[r2SCAN] cubic yttrium oxide [Ia-3, no. 206], defect pair of zirconium incorporated on the yttrium sublattice and hydrogen at an interstitial site (Zr_Y–Hᵢ), charge 0, C1 symmetry: ⟨d(H–Y)⟩ over 4 Y neighbors of the defect H = 2.315 Å, net spin magnetic moment = 0 μ_B